Computed values

Compound	Symmetry	System	Theory	Remark	Result
HfInZr6	P-6m2, No. 187	-	r²SCAN	-	formation energy from the elements -0.1 eV/atom
FFeO3Te	P21/c, No. 14	neutral vacancy on the oxygen sublattice (site 3 of 3), 48-atom host supercell, chemical potentials taken from the elemental phases	r²SCAN	not the ground state	formation energy 3.5 eV
IrB2	Pmmn	(100) surface, 7.8 Å film	HSE12s	-	calculated band-gap energy 0.0 eV
Sb4Se7Sn	P21/m, No. 11	neutral helium interstitial defect, 48 atoms/cell	HSE12	-	calculated largest gap near EF 0.852 eV; calculated ε(lowest unoccupied) − ε(highest occupied) 0.852 eV
Cd3S5Zn2	R3m, No. 160	phosphorus on the sulfur site (site 5 of 5), 5% P substitution	HSE	doubtful	total spin magnetic moment of the cell 0.000 μ_B; max. atomic spin moment ms 0.001 μ_B
Pb2S4SeSn4Te	Cm, No. 8	-	r²SCAN	-	calculated band-gap energy 1.2 eV
Al10As3Ga2P5Sb4	Cm, No. 8	-	GGA-PBEsol	-	volume per atom 24 Å³ per atom
Pt4RhV3	Amm2, No. 38	-	GGA-PBEsol	-	formation energy from the elements -0.5 eV/atom
As2Se3	P-3m1	sheet, 1 layer	LDA	-	average electron effective mass 0.10 m_0
Re2SeTe3	P-1	-	r2SCAN+rVV10	-	reciprocal of the direction-averaged inverse hole effective mass 0.582 m_0
Rh4Sr3Zn2	-	(001)-oriented film, with a thickness of about 8 Å, orientation given in the ordered crystal's own axes	GGA-PBEsol	-	work function φ 3.0 eV
CuNb3Ru4	I4/mmm, No. 139	neutral copper on the niobium site (14-fold site), 32 atoms/cell	r²SCAN	-	average outward movement of the atoms coordinating the defect site -0.008 Å; maximum change in position of a host atom 0.135 Å
AgAl6Cu3	P3m1, No. 156	zinc on the copper site (site 1 of 3), site fraction 1/12	r²SCAN	-	energy of substitution 1.1 eV
Au3Cu	Pmmn, No. 59	mercury on the gold site (site 2 of 2), site fraction 1/24	HSE12s	-	density of states within about 0.4 eV of the Fermi energy 0.236 states/eV per atom
CNO2Sc4	I4/mmm, No. 139	yttrium on the scandium site (next to 1 C, 1 N and 4 O), site fraction 1/16	MS2	-	density of states within about 0.4 eV of the Fermi energy 0.192 states/eV per atom
CuK4O2RbSe	P4/mmm, No. 123	cesium on the rubidium site, site fraction 1/4	HSE	doubtful	calculated largest gap near EF 2.602 eV
Nb2Te	P4/nmm, No. 129	sulfur on the tellurium site, site fraction 1/8	r2SCAN+D3(BJ)	-	density of states within about 0.4 eV of the Fermi energy 0.592 states/eV per atom
IrPd2Zn5	I4/mmm	neutral C interstitial, 32-atom cell	r²SCAN	-	maximum change in position of a host atom 0.228 Å
Fe2K2O5Rb4	Cm, No. 8	aluminum on the iron site (site 1 of 2), site fraction 1/4	r²SCAN	-	total spin magnetic moment of the cell 3 μ_B; max. atomic spin moment ms 3.284 μ_B
SbSc2Se (100) surface	Pnma, No. 62	16.9 Å thin film	r²SCAN	-	density of states within about 0.2 eV of the Fermi energy 0.506 states/eV per atom
Co3Fe2Ge	P-3m1, No. 164	-	GGA-PBEsol	doubtful	density of states within about 0.4 eV of the Fermi energy 0.929 states/eV per atom; spin polarization near EF -56.65 %
VAu	P21/m	(010) surface, 5.5 Å film	PBEsol+D3(BJ)-ATM	-	work function φ 4.4 eV
Sb2SnSrZn	Cmc21, No. 36	-	r²SCAN	-	volume per atom 30 Å³ per atom
Al2In2N3P	Pm, No. 6	neutral nitrogen on the phosphorus site, 32-atom host supercell, chemical potentials taken from the elemental phases	HSE	doubtful: it includes the strain energy of another functional's geometry	formation energy -1.8 eV
NiTiZr2 (110) surface	P4mm, No. 99	8.7 Å thin film	vdW-DF3-opt2	-	density of states within about 0.2 eV of the Fermi energy 1.200 states/eV per atom
BiNaO6Zr2	R3, No. 146	nitrogen on the oxygen site (4-fold site), site fraction 1/18	DD-RSH-CAM	-	calculated largest gap near EF 3.332 eV; calculated ε(lowest unoccupied) − ε(highest occupied) 3.332 eV; total spin magnetic moment of the cell 1 μ_B; max. atomic spin moment ms 0.793 μ_B
MnRe3Si4Sr4	I-42m, No. 121	-	HISS	not the ground state	net spin moment 0.5 μ_B/atom
epsilon-NTi2	P42/mnm, No. 136	hafnium on the titanium site, 25% Hf substitution	TM	-	density of states within about 0.4 eV of the Fermi energy 0.489 states/eV per atom
Cd5Hg2Se7	P1, No. 1	neutral vacancy on the mercury sublattice (site 1 of 2), 28-atom host supercell, chemical potentials taken from the elemental phases	PET-OMat-S+D3(BJ) (machine-learned potential)	-	formation energy 2.3 eV
Ag8Ga2In	Cm, No. 8	-	r²SCAN	-	density of states within about 0.4 eV of the Fermi energy 0.274 states/eV per atom; formation energy referenced to the C2/m phases of Ag8In3 and Ag8Ga3 3.816 meV/atom
HgSeTe2Zn2	P3m1, No. 156	-	optPBE-vdW	-	calculated ε(lowest unoccupied) − ε(highest occupied) 0.000 eV
Cl4LiTl	C2/m, No. 12	two-dimensional structure, 2-layer slab	HISS	-	calculated smallest direct gap 4.034 eV